We ran r²SCAN+rVV10 on IO4Sb2Y [P4/mmm, no. 123] and found that its E_f is -2.12 eV/atom.